Simulation summary

Formula  Space group  Case  Functional  Remark  ΔE_sub [eV]
orthorhombic LiH2SeI  Pmma, no. 51  As_Se, substitution level 1/8  r2SCAN  -  1.41
monoclinic LaGa  C2/c, no. 15  Pb_Ga, substitution level 1/14  PET-OMat-S (machine-learned potential)  -  -0.02
MnSn2  I4/mcm  Ta substituting for Mn, 1 in 8  BEEF-vdW  doubtful: it includes the strain energy of another functional's geometry  0.05
tetragonal Sr2SnO4  P4_2/ncm, no. 138  W_Sn, substitution level 1/4  HSE06  -  0.03
monoclinic La3YPt8  Cm, no. 8  Cu_Pt (site 1 of 4), substitution level 1/24  PET-OMat-S (machine-learned potential)  -  1.05
Cu2ZnSnSe4  I-42m  Ga substituting for Cu, 1 in 10  SevenNet-0+D3(BJ) (machine-learned potential)  -  -0.47
orthorhombic Au8Ag3Al2  Cmmm, no. 65  Sn_Al, substitution level 1/4  r2SCAN  -  1.24
monoclinic Zr2Co3Si5  C2/c, no. 15  Ge_Si (site 1 of 3), substitution level 1/20  HSE06  -  0.70
MoNi2Si2  P4/mbm  Sb substituting for Si, 1 in 12  HSE06  -  2.50
tetragonal Ca4BiTe2Br  I4/mmm, no. 139  As_Bi, substitution level 1/5  LDA  doubtful: it includes the strain energy of another functional's geometry  -0.96
Y3Sc2In2N7  Imm2  Pb substituting for In (site 2 of 2), 1 in 4  HSE06  doubtful: it includes the strain energy of another functional's geometry  2.91
monoclinic La3Pd2Ni7  C2/m, no. 12  Co_Pd, substitution level 1/6  r2SCAN  -  1.20
monoclinic LaCu6In6  C2/m, no. 12  Pb_In (site 2 of 3), substitution level 1/12  PBEsol  -  0.68
Fe3Co5  R-3m  Ru substituting for Co (next to 8 Co), 1 in 20  PET-OMat-S (machine-learned potential)  -  0.74
Sc3Fe8Ga  Cm  Co substituting for Fe (site 1 of 4), 1 in 24  r2SCAN  -  -0.43
rhombohedral Ca2Rh3Pt  R-3m, no. 166  Ag_Rh, substitution level 1/12  PBEsol  -  0.06